{"formula": "BN", "sg": "F-43m", "case": "Si on B's site next to interstitial H, charge +1, spin 1/2, about C3v symmetry, nucleus: B with 4 N at 1.53 to 1.60 Å and 1 H at 1.60 Å, 1.6 Å from the atom with the most spin, mean of 3 alike", "xc": "hybrid DFT (HSE06)", "remark": "this charge is never the stable one; in a test radical the isotropic part was over 25% off the all-electron value", "isotropic ¹¹B hyperfine coupling a [MHz]": 12.6, "axial ¹¹B hyperfine coupling b (A∥ = a + 2b) [MHz]": 1.71}